At the binary-encounter-Bethe (BEB) theory on G0W0 levels//ωB97X-D3(BJ) level, gaseous NbI4 (name: niobium tetraiodide) (remark: not checked against measurements) shows a total ionisation cross section σ_ion for 8 eV electrons of 0.0701 Å², a total ionisation cross section σ_ion for 10 eV electrons of 0.544 Å², a total ionisation cross section σ_ion for 12 eV electrons of 3.30 Å², a total ionisation cross section σ_ion for 15 eV electrons of 9.08 Å², a total ionisation cross section σ_ion for 20 eV electrons of 16.0 Å² and a total ionisation cross section σ_ion for 30 eV electrons of 23.7 Å². According to binary-encounter-Bethe (BEB) theory on G0W0 levels//ωB97X-D3(BJ), gaseous ReO(NH2) (name: amidooxorhenium) (remark: not checked against measurements) has a total ionisation cross section σ_ion for 8 eV electrons of 0.0661 Å², a total ionisation cross section σ_ion for 10 eV electrons of 0.586 Å², a total ionisation cross section σ_ion for 12 eV electrons of 1.32 Å², a total ionisation cross section σ_ion for 15 eV electrons of 2.68 Å², a total ionisation cross section σ_ion for 20 eV electrons of 4.91 Å² and a total ionisation cross section σ_ion for 30 eV electrons of 7.77 Å².